First-principles data

We ran r²SCAN on Mn substituting for Cu at the Σ5 (310)[001] symmetric tilt grain boundary in fcc Cu (one Mn atom per 0.20 nm² of boundary, pulled along its normal at 0 K with the lateral lattice held, 40-site bicrystal 3.6 Å across at its narrowest with boundaries 12 Å apart) (remark: not checked against measurements; too small to tell from the scatter between runs) and found that its change in the ideal tensile strength from the clean boundary's is 8.7 %.